| formula | system | functional | remark | initial-state part of the S 2p shift (relative to S on Si's site at charge 0) [eV] |
|---|---|---|---|---|
| diamond cubic Si | S–Se complex (S_Si–Se_Si), charge 0, atom: S with 3 Si at 2.30 Å, part of the defect | r²SCAN ΔSCF | such values missed their lab check, which had only other elements; one k-point can split like atoms by about 0.3 eV | -0.74 |